| crystal | system | theory | remark | result |
|---|---|---|---|---|
| Ru_6 on clean TiN(100) | lowest-lying isomer found, unreacted with the support | GGA-PBEsol | the same calculation in r2SCAN+rVV10 missed its lab check | binding energy per atom relative to isolated adatoms (positive = bound) 1.31 eV; single-atom removal energy, referenced to an isolated adatom on the surface 1.40 eV; formation energy per atom with respect to bulk metal 1.91 eV; cohesive energy per atom of the adsorbed cluster, including its bonding to the surface, vs. free atoms (positive = bound) 5.86 eV; fragmentation energy into adsorbed clusters of 4 and 2 atoms 2.35 eV; fragmentation energy into adsorbed clusters of 3 and 3 atoms 2.71 eV |
| CHCHCHCHCHCHCHC adsorbed on θ-CuAl2(001) with Al termination | - | rev-vdW-DF2 | - | smallest bond length between C of the adsorbate and Al of the surface 2.00 Å; longest carbon-carbon bond length in the adsorbate 1.52 Å |
| an O vacancy in amorphous In-Zn oxide (In:Zn = 1:1) | 162-atom sample no. 1, Fermi level at the conduction band minimum, against ½O2 | DD-PBE0 | a learned potential made the glass; not checked against measurements; corrected for the glass's own relaxation | formation plus migration energy for long-range diffusion, from the lowest-energy site, charge state +2 3.48 eV |
| bare Ru(0001) | tetrakis(dimethylamido)hafnium adsorbed on a full inhibitor layer of iodoethane (bound by EtI → C2H4* + I* + ½ H2; 2.5 per nm²), less one molecule per cell,, 1.57 nm² cell, gas at 10 Pa | transition-state theory on r2SCAN+rVV10 | not checked against measurements; the inhibitors move aside, over an unknown barrier; with estimated vibrations | log10 of the fractional coverage of physisorbed or chemisorbed intact molecules in equilibrium with the gas at 250 °C, not counting reactions -6.3 |